Simulation summary

formula & space group & method & powder d_eff [pm/V] & maximum SHG coefficient d for parallel pump and harmonic polarizations [pm/V] & refractive index n & Miller's delta [pm/V] \\
\hline
BaSrInNbO6 & F-43m, #216 & r²SCAN & 0.28 & 0.38 & 2.095 & 0.007 \\